C₃H₁₈N₃Na₃O₉S₃ (R-3)
functional: r2SCAN+rVV10
main component Vzz of the EFG tensor at N: -6.41 ×10²¹ V/m²
EFG asymmetry parameter η at the N site: 0.53
abs(CQ) for N: 3.17 MHz
highest N NQR frequency: 2.80 MHz
main component Vzz of the EFG tensor at S: 20.2 ×10²¹ V/m²
EFG asymmetry parameter η at the S site: 0.69

La₂Mn₂Si₂C (C2/m)
functional: DFT (r2SCAN)
shear modulus G: 52.5 GPa
elastic modulus (E): 128 GPa
ν: 0.22
crystallographic density Dx: 5.69 g/cm3
bulk modulus: 71.8 GPa
A^U: 1.3